[r2SCAN meta-GGA] N_O in low-density a-InGaZnO4 (5.24 g/cm³), relative to half a molecule each of N2 and O2, electron chemical potential at the CBM, O site with original nearest neighbours Zn at 1.86, 1.89 Å and In at 2.05 Å (remark: a learned potential made the glass; not checked against measurements, and a related check on crystals missed; a single hole may be bound too weakly; one site in one model): formation energy in charge state 0 = 4.21 eV